Calculated properties

When PbSnSr₂H₁₂ (R3̄) is calculated with r²SCAN-L, the median energy of the optical transitions is 5.317 eV and the energy of mixing from SrPbH6 and SrSnH6 in the R-3 structure is 1.225 meV/atom.
We ran M06-SX on Cu2SiSeTe2 (Cmc21) and found that its median energy of the optical transitions is 4.298 eV.
When CdSnO3 (R-3c) is calculated with DD-r²SCANH, the median energy of the optical transitions is 10.72 eV.
When B8C4Se3S (C2) is calculated with hybrid DFT (HSE06), the median energy of the optical transitions is 8.141 eV and the energy of mixing from B2CS and B2CSe in the I-42d structure is 11.35 meV/atom.
When MgAg2SiS4 (Fmm2) is calculated with DFT (PBEsol), the median energy of the optical transitions is 5.815 eV.
We ran hybrid DFT (HSE06) on Ca₄GeTe₃S₂ (P1) and found that its median energy of the optical transitions is 5.422 eV and its energy of mixing from Ca4GeS5 and Ca4GeTe5 in the I4 structure is 51.99 meV/atom.
When MgGeP₂ (Fdd2) is calculated with DFT (PBEsol), the median energy of the optical transitions is 4.089 eV.
We ran hybrid DFT (HSE06) on Ga₂ZnCu₂Se₃S₂ (Cm) and found that its median energy of the optical transitions is 6.244 eV.
When Cd₂ZnMg₃S₄Se₂ (P1) is calculated with SCAN0, the median energy of the optical transitions is 8.281 eV.
We ran DFT (LDA) on Na₃AsS₄ (Pmn2₁) and found that its median energy of the optical transitions is 6.249 eV.
When β-BeO is calculated with DFT (r2SCAN), the median energy of the optical transitions is 15.11 eV.
We ran hybrid DFT (HSE06) on YBiO₃ (Pna2₁) and found that its median energy of the optical transitions is 7.779 eV.
We ran DD-RSH-CAM on TiHfMgO₅ (Cmc2₁) and found that its median energy of the optical transitions is 11.45 eV.
When CrSc₂O₆ (I4̄2m) is calculated with evGW0@PBEsol, the median energy of the optical transitions is 8.799 eV.
We ran PBE0 on ThTlAuSeS2 (Cmcm) and found that its median energy of the optical transitions is 5.973 eV.
When Zr2MoW3O16 (P1) is calculated with hybrid DFT (HSE06), the median energy of the optical transitions is 8.677 eV.